First-principles data

Crystal  Space group  Functional  Theoretical lowest direct bandgap [eV]
CdSn<sub>2</sub>O<sub>2</sub>I<sub>2</sub>  C2/m  MS2  1.824